Calculated properties

[GaF4(H2O)2]− in water (octahedrally coordinated, singlet spin state) was studied in B3LYP-D4/C-PCM with no outer waters, where its r(Ga–F) equals 1.875 angstrom and its Ga–OH2 bond length equals 2.172 angstrom.